With PBEsol, we obtain for a neutral O vacancy defect (v_O) (next to 1 Hf) in orthorhombic La4HfZrO10 [Amm2] (48-atom simulation cell, with respect to the elemental phases) a formation energy of 6.5 eV.
With PBEsol, we obtain for a neutral As vacancy (site 4 of 4) in In3Ga3P2As4 [P1] (24-atom cell, from the pure elements) a formation energy of 2.3 eV.
Calculations on a neutral Cu vacancy (site 3 of 3) in Sr2Cu4Ga3Sn [P-4m2] (30-atom cell, from the pure elements) with PBEsol yield a formation energy of 0.5 eV.
Calculations on a neutral Al vacancy defect (v_Al) (next to 3 Al, 12 Fe and 1 Nb) in trigonal NbFe8Al3 [P3m1] (36-atom simulation cell, with respect to the elemental phases) with PBEsol yield a formation energy of 3.3 eV.
Calculations on a neutral Zn vacancy defect (v_Zn) (site 5 of 6) in trigonal MgZn3S4 [P3m1] (48-atom simulation cell, with respect to the elemental phases) with MS0 (remark: doubtful: it includes the strain energy of another functional's geometry) yield a formation energy of 4.4 eV.
With AM05, we obtain for neutral antisite Si on the Au sublattice (Si_Au) in rhombohedral Pd2AuSi4 [R-3m] (28-atom simulation cell, with respect to the elemental phases) (remark: doubtful: it includes the strain energy of another functional's geometry) a formation energy of 0.7 eV.
With PBEsol, we obtain for a neutral Hf vacancy defect (v_Hf) (12-fold site) in hexagonal Hf6PtAl2 [P-62m] (27-atom simulation cell, with respect to the elemental phases) a formation energy of 3.0 eV.
With r2SCAN+D3(BJ)-ATM, we obtain for a neutral Sb vacancy in InAl4P4Sb [R3m] (40-atom cell, from the pure elements) a formation energy of 2.7 eV.
With LDA, we obtain for a neutral As vacancy defect (v_As) (site 8 of 8) in monoclinic Ga3Al5As8 [Pm] (32-atom simulation cell, with respect to the elemental phases) (remark: doubtful: it includes the strain energy of another functional's geometry) a formation energy of 3.7 eV.
Calculations on a neutral Sb self-interstitial (Sb_i) in triclinic RbSbS2 [P-1] (32-atom simulation cell, with respect to the elemental phases) with LDA (remark: doubtful: it includes the strain energy of another functional's geometry) yield a formation energy of 1.5 eV.
Calculations on a neutral La vacancy defect (v_La) (site 2 of 2) in trigonal La3Rh9B2Ge [P-3m1] (30-atom simulation cell, with respect to the elemental phases) with PBEsol yield a formation energy of 6.9 eV.
Calculations on a neutral Pb vacancy defect (v_Pb) (site 1 of 2) in rhombohedral Pb2CdSnTe4 [R3m] (32-atom simulation cell, with respect to the elemental phases) with PBEsol yield a formation energy of 1.4 eV.
Calculations on a neutral Sn vacancy defect (v_Sn) in orthorhombic SnSi3 [Pmmn] (32-atom supercell, Sn-rich conditions) with HSE06 (remark: doubtful: it includes the strain energy of another functional's geometry) yield a formation energy of 3.8 eV.
Calculations on a neutral Mg self-interstitial (Mg_i) in tetragonal KMg4Bi3 [P4/mmm] (32-atom simulation cell, with respect to the elemental phases) with PBEsol (remark: doubtful) yield a formation energy of 0.7 eV.
Calculations on a neutral Bi vacancy defect (v_Bi) in monoclinic BiP (bismuth monophosphide) [P2/m] (32-atom supercell, Bi-rich conditions) with WC (remark: doubtful: it includes the strain energy of another functional's geometry) yield a formation energy of 1.7 eV.
Calculations on neutral antisite Al on the Ag sublattice (Al_Ag) in tetragonal AgCu2Al2 [P4/mbm] (40-atom simulation cell, with respect to the elemental phases) with vdW-DF2 (remark: doubtful: it includes the strain energy of another functional's geometry) yield a formation energy of 0.2 eV.
Calculations on a neutral Ti vacancy defect (v_Ti) in rhombohedral TiW6 [R-3m] (28-atom supercell, Ti-rich conditions) with r2SCAN+SOC yield a formation energy of 4.4 eV.
With rev-vdW-DF2, we obtain for neutral H in an interstitial position (H_i) in monoclinic Mg3Pb4Se7 [C2/m] (42-atom simulation cell, with respect to the elemental phases) (remark: doubtful: it includes the strain energy of another functional's geometry) a formation energy of 1.7 eV.
With SevenNet-0 (machine-learned potential), we obtain for neutral antisite Ca on the In sublattice (Ca_In) in rhombohedral CaPd4In2Sn [R-3m] (32-atom simulation cell, with respect to the elemental phases) a formation energy of -0.2 eV.
With PET-OMat-S (machine-learned potential), we obtain for a neutral Te vacancy defect (v_Te) (3-fold site) in tetragonal Al2Te3 (aluminium telluride) [I41md] (40-atom supercell, Te-rich conditions) a formation energy of 2.6 eV.
Calculations on neutral antisite Au on the Cu sublattice (Au_Cu) in monoclinic BaAu8Cu4 [C2/m] (26-atom simulation cell, with respect to the elemental phases) with HSE06 (remark: doubtful: it includes the strain energy of another functional's geometry) yield a formation energy of 0.1 eV.
With HSE06, we obtain for neutral H in an interstitial position (H_i) in rhombohedral RbCd4P2As [R-3m] (32-atom simulation cell, with respect to the elemental phases) (remark: doubtful: it includes the strain energy of another functional's geometry) a formation energy of 1.0 eV.
With PET-OMAD-S (machine-learned potential), we obtain for a neutral Ta-on-W antisite in Ta2NbWC3 [R3m] (28-atom cell, from the pure elements) a formation energy of -1.0 eV.
Calculations on neutral antisite Sc on the Bi sublattice (Sc_Bi) in tetragonal Sc2Cu2Bi [P4/mbm] (30-atom simulation cell, with respect to the elemental phases) with SG4 (remark: doubtful: it includes the strain energy of another functional's geometry) yield a formation energy of 1.1 eV.